DFT results

GeS (germanium monosulfide) in No. 160 / PBEsol / density ρ 4.532 g/cm^3 / average nearest-neighbor distance 2.563 angstrom / lattice constant a 3.759 angstrom / c-axis lattice parameter 9.407 angstrom / mean distance d_avg of the 6 nearest atoms from the S site 2.682 angstrom; vs experimental value: GeS (amorphous): density 3.31 g/cm³ (red-brown form, specific gravity)